Computed values

We ran r²SCAN on monoclinic Fe3V17Sb16 (space group P2/m) (spin-restricted) and found that its density is 7.22 g/cm^3, its atomization energy per atom is 3.79 eV/atom and its density of states at the Fermi level is 0.491 per eV per atom.
We ran r2SCAN+rVV10 on monoclinic Cs12Br13 (space group P2/m) and found that its Wulff-shape surface energy Σγ_hkl A_hkl/ΣA_hkl is 0.17 J m-2, its percentage of total facet area from the dominant form in the equilibrium morphology is 50 %, its Wulff shape flatness is 2.14, its elongation of the equilibrium crystal shape is 1.04, its Wadell sphericity of the Wulff polyhedron is 0.82 and its formation energy E_f of 5 nm NPs is -1.898 eV/atom.